crystal & symmetry & theory & m*$_{DOS}$ (electrons) [m_e] & effective density of states in the conduction band at 300 K [per cm³] & gap to the next-higher conduction band [eV] & effective mass (holes) [m_e] & effective hole mass for density of states calculations [m_e] & valence band effective density of states N$_v$ at 300 K [per cm³] \\
\hline
ZrHSeBr & R3m & r2SCAN+rVV10 & 4.6 & 2.5e+20 & 0.32 & 0.79 & 3.6 & 1.7e+20 \\